DFT results

fluorinated α-Al2O3(1-102) with 8.2 terminal and 8.2 bridging F per nm², etch step *AlF + *O + HCl(g) → *AlF-Cl + *O-H (HCl splitting its H-Cl bond), at a site with one Al that starts bonded to O at 1.83, O at 1.85, O at 1.88, O at 1.94, O at 2.00 and F at 1.93 Å, 1.22 nm² cell by HSE06-D3(BJ)//r2SCAN+rVV10 (remark: not checked against measurements; the surface is metastable, as it has a lower form) => adsorption energy before reaction (negative if bound) -0.34 eV
inward diffusion of O at the Ni/Si-terminated NiSi(010) surface, axes b < a < c, the most weakly bound atom of an adsorbed layer of 10.4 O atoms/nm² (6 per cell), with the others left on the surface, from its most stable site on the surface to that up to 2.15 Å deep by r2SCAN+rVV10 on rescaled rev-vdW-DF2 geometries (remark: not checked against measurements; a whole plane shifted sideways, so it may depend on the slab's size) => overall barrier (without zero-point energy) 2.61 eV